First-principles data

| Compound | System | Method | Remark | Mean optical permittivity |
|---|---|---|---|---|
| tetragonal (P42/nmc) ZrO2 with Y on 12.5% of the cation sites, Ti on 6.25% of the cation sites and compensating vacancies on 3.12% of the O sites | stress-free, one quasi-random Zr26Y4Ti2O62 cell | r2SCAN+rVV10 | not checked against measurements; the tetragonal cell is distorted, and is tetragonal only on average; the cell is held, and may deform if free | 5.02 |
| monoclinic (P21/c) HfO2 with La on 6.25% of the cation sites and F on 3.12% of the anion sites | stress-free, one quasi-random Hf30La2O62F2 cell | LDA | not checked against measurements | 4.90 |
| polar orthorhombic (Pca21) ZrO₂ with Sc on 6.25% of the cation sites and compensating vacancies on 1.56% of the O sites | zero pressure, one Zr₃₀Sc₂O₆₃ SQS | r²SCAN | not checked against measurements | 4.98 |
| P21/c monoclinic phase of ZrO₂ with B dopants at 12.5% of cation sites and charge-neutralizing O vacancies at 3.12% of sites | zero pressure, one Zr₂₈B₄O₆₂ SQS | r2SCAN+rVV10 | not checked against measurements | 4.54 |
| P21/c monoclinic phase of HfO₂ with Cr dopants at 12.5% of cation sites and charge-neutralizing O vacancies at 3.12% of sites | zero pressure, one Hf₂₈Cr₄O₆₂ SQS | HSE06 | not checked against measurements | 4.28 |
| tetragonal (P42/nmc) ZrO2 with Ga on 3.12% of the cation sites and Ta on 3.12% of the cation sites | stress-free, one quasi-random Zr30GaTaO64 cell | r²SCAN | not checked against measurements | 5.05 |
| monoclinic (P21/c) ZrO2 with Cd on 3.12% of the cation sites and compensating vacancies on 1.56% of the O sites | stress-free, one quasi-random Zr31CdO63 cell | r²SCAN | not checked against measurements | 4.82 |
| monoclinic P21/c HfO₂ co-doped with La (12.5%) and Nb (12.5%) on the cation sublattice | zero pressure, one Hf₂₄La₄Nb₄O₆₄ SQS | LDA | not checked against measurements | 5.28 |
| (Al, Ta)-codoped t-ZrO₂ (P42/nmc) with dopants on 6.25% and 6.25% of cation sites, respectively | polar-phase (001) in-plane lattice, ε_∥ = +2%, this phase in its lowest-energy epitaxial orientation, single quasirandom Zr₂₈Al₂Ta₂O₆₄ supercell | r2SCAN+rVV10 | not checked against measurements; the tetragonal cell is distorted, and is tetragonal only on average | 4.89 |
| polar orthorhombic (Pca21) Hf0.5Zr0.5O2 with Mg on 9.38% of the cation sites and compensating vacancies on 4.69% of the O sites | stress-free, one quasi-random Zr15Hf14Mg3O61 cell | r²SCAN | not checked against measurements | 4.66 |
| tetragonal (P42/nmc) HfO2 with Y on 12.5% of the cation sites and compensating vacancies on 3.12% of the O sites, with the dopants filling adjacent cation planes in turn, normal to the polar phase's c axis | stress-free, Hf28Y4O62 cell | LDA | not checked against measurements; the tetragonal cell is distorted, and is tetragonal only on average | 5.04 |
| polar Pca2₁ phase of Hf₀.₅Zr₀.₅O₂ with 6.25 cat.% Te | zero pressure, one Hf₁₅Zr₁₅Te₂O₆₄ SQS | LDA | not checked against measurements | 5.50 |
| Zr-doped t-HfO₂ (P42/nmc, 25% Zr on cation sites) | zero pressure, one Hf₂₄Zr₈O₆₄ SQS | PBEsol | not checked against measurements | 5.28 |
| cation–anion codoped Pca2₁ HfO₂ (Gd on 3.12% of cation sites, F on 1.56% of anion sites) | zero pressure, one Hf₃₁GdO₆₃F SQS | HSE06 | not checked against measurements | 4.38 |
| tetragonal (P42/nmc) Hf0.5Zr0.5O2 with Ge on 6.25% of the cation sites and uncompensated vacancies on 1.56% of the O sites | stress-free, one quasi-random Hf15Zr15Ge2O63 cell | LDA | not checked against measurements | 5.42 |
| yttrium–titanium co-doped tetragonal Hf₀.₅Zr₀.₅O₂ (P42/nmc), on 12.5% and 6.25% of cation sites respectively, with 3.12% of O sites vacant as compensation | zero pressure, one Hf₁₃Zr₁₃Y₄Ti₂O₆₂ SQS | r2SCAN+rVV10 | not checked against measurements; the tetragonal cell is distorted, and is tetragonal only on average | 4.81 |